Calculated properties

crystal  symmetry  system  functional  remark  substitutional energy [eV]
rock-salt TiN  Fm-3m  Ga substituting for Ti, 1 in 16  LAK  doubtful: it includes the strain energy of another functional's geometry  3.99